First-principles data

Calculations on a cubic Lu₂O₃(110)/zinc-blende AlSb(110) stack with r2SCAN+rVV10 yield a work of separation per unit area of 0.86 J m⁻², a d_min (film–substrate) of 1.77 Å and an interface dipole potential of -2.08 eV.
With r2SCAN with HSE06 band edges, we obtain for a CuSe₂ contact on BAs(001) (remark: this method failed its lab check) a ΦBn of 1.42 eV and a ΦBp of 0.34 eV.
Calculations on P6/mmm YCo5(10-10) on Pnma Ca2Si(001) with r2SCAN+rVV10 (remark: this method failed a lab check: work of separation) yield a work of separation per unit area of 2.46 J m⁻².
Calculations on a EuSi₂ contact on Si(110), with interfacial Sb with r2SCAN with HSE06 band edges (remark: this method failed its lab check) yield a ΦBn of 0.27 eV and a ΦBp of 0.84 eV.
Calculations on Cc Cu2SnS3(010) on Fddd Sc2Se3(001) with r2SCAN+rVV10 yield a work of separation per unit area of 1.17 J m⁻², a d_min (film–substrate) of 2.58 Å and an interface dipole potential of 0.50 eV.
Calculations on the Ir(110)–1L-WSSe (S side down) interface with r2SCAN+rVV10 with HSE06 band edges (remark: this method failed a lab check: a barrier's change between two contacts, against spectra) yield a ΦBn of 0.784 eV and a ΦBp of 1.146 eV.
With r2SCAN+rVV10 with HSE06 band edges, we obtain for P-6m2 WC(10-10) on P-3m1 La2O2Se(01-11) (remark: this method failed a lab check: a barrier's change between two metals on one substrate) a ΦBn of 1.73 eV and a ΦBp of 1.53 eV.
Calculations on the GaN/amorphous Al₀.₇Hf₀.₃ON₀.₄₃ interface with dielectric-dependent PBE0 (remark: a learned potential made the glass) yield a computed Eg (insulator) of 5.059 eV.
Calculations on the LaAlₓSc₁₋ₓO₃ (x = 0.25)/AgTaO₃ heterojunction, pseudomorphic on AgTaO₃(001) with a dielectric-dependent hybrid+SOC (remark: this method failed a lab check: barrier for electrons) yield a CBM of AgTaO₃ relative to LaAl₀.₂₅Sc₀.₇₅O₃ of -2.412 eV.
Calculations on the GaN/amorphous Al₀.₉Lu₀.₁O₁.₅ interface with r2SCAN with hybrid band edges (remark: a learned potential made the glass; this method failed a lab check: barrier for electrons) yield a CBM of Al₀.₉Lu₀.₁O₁.₅ relative to GaN of 2.383 eV.
With r2SCAN+rVV10, we obtain for a zircon-type HfSiO₄(101)/bcc Nb(110) stack (remark: this method missed its lab check) a total (electronic + ionic) out-of-plane dielectric constant of the film of 11.6.
With r2SCAN+rVV10, we obtain for a pyrochlore Bi₂Ru₂O₇(110)/tetragonal GeO₂(100) stack a d_min (film–substrate) of 1.85 Å and an interface dipole potential of -2.20 eV.
With r2SCAN+rVV10, we obtain for a Re(0001)/corundum-type In₂O₃(0001) stack an interfacial spacing d of 2.17 Å.
Calculations on an orthorhombic SrHfO₃(010)/fcc Rh(100) stack with r2SCAN+rVV10 (remark: an idealized interface; this method failed its lab check) yield an inverse interface capacitance (electronic response only) of -1.9 m²/F and a frozen-ion interfacial contribution to the equivalent oxide thickness of -0.7 Å.
Calculations on a hexagonal MoC(101̄0)/orthorhombic LaScO₃(001) stack with r2SCAN+rVV10 yield a d_min (film–substrate) of 1.40 Å and an interface dipole potential of 2.35 eV.
Calculations on P substituting for Ge or Si at the interface between Si₀.₅Ge₀.₅ and the Ge(001) substrate (areal density 1.55 × 10¹⁴ cm⁻²) with DFT-HSE06 (remark: the alloy is an ordered stand-in) yield a relative energy E_rel on an interior Ge lattice site (main interface site taken as zero) of 0.21 eV, an energy difference ΔE (Si site in the 2nd Si₀.₅Ge₀.₅ atomic plane minus main interfacial site) of 0.07 eV, an energy difference ΔE (Ge site in the 2nd Si₀.₅Ge₀.₅ atomic plane minus main interfacial site) of 0.00 eV and a ΔE (substituting for Ge in bulk Si₀.₅Ge₀.₅, relative to the main interface site) of -0.06 eV.
With DFT-r2SCAN, we obtain for crystalline Hf₃Tl in contact with amorphous Al₂O₃ (remark: a learned potential made the glass; this method failed its lab check) a metal gate effective work function of 3.589 eV.
With DFT-r2SCAN, we obtain for Ta₃Ir in contact with amorphous ZrO₂ (remark: a learned potential made the glass; this method failed a lab check: effective work function on HfO₂) a metal gate effective work function of 3.976 eV.
With r2SCAN+rVV10 with HSE06 band edges, we obtain for tetragonal CaMoO₄(101) on a rhombohedral TiNb₃O₆(112̄0) substrate a VBM of CaMoO₄ relative to TiNb₃O₆ of -2.20 eV and a CBM of CaMoO₄ relative to TiNb₃O₆ of 1.27 eV.
With DFT-r2SCAN, we obtain for NbPt2 on AlP(001) an interface energy per unit area of 0.97 J m⁻².
With r2SCAN+rVV10, we obtain for cubic AlAs(110) on a tetragonal ZnSnP₂(110) substrate (remark: not checked against measurements) a VBM of AlAs relative to ZnSnP₂ of -0.22 eV and a CBM of AlAs relative to ZnSnP₂ of 0.16 eV.
Calculations on a monoclinic Y₂SiO₅(111̄)/rhombohedral CaMgC₂O₆(101̄4) stack with r2SCAN+rVV10 yield a work of separation per unit area of 1.08 J m⁻², a d_min (film–substrate) of 2.04 Å and an interface dipole potential of -0.30 eV.
With DFT-r2SCAN, we obtain for CoSi on AlN(000-1) an interface energy per unit area of 2.36 J m⁻².
With r2SCAN+rVV10 with HSE06 band edges, we obtain for cubic GaP(100) on a monoclinic BiO₂(100) substrate a VBM of GaP relative to BiO₂ of 0.37 eV and a CBM of GaP relative to BiO₂ of 0.27 eV.